| formula | symmetry | system | theory | result |
|---|---|---|---|---|
| InB4N5 | I-4 | - | PBEsol | static ε$_{r}$ 10.0 |
| In$_{2}$Al$_{5}$Sb$_{6}$As | R3m | ε$_{biax}$ = -4.5% in the (0001) plane, all other strains zero | HSE06 | calculated minimum vertical band gap 0.740 eV; average in-plane normal stress (+ tensile, − compressive) -7.247 GPa |